Computed values

Cd3SSeTe in P3m1, trigonal, (11-20)-oriented surface, 8.8 Å film | PBE+D3(BJ) | ionization potential: 5.61 eV